First-principles data

DFT-r2SCAN run on (010)-oriented VAs surface (Cmcm, No. 63) finished: electron work function = 5.05 eV